First-principles data

Y$_{3}$Mg$_{3}$Rh$_{2}$Ag (P$\bar{6}$2m) / r2SCAN / bulk modulus 77 GPa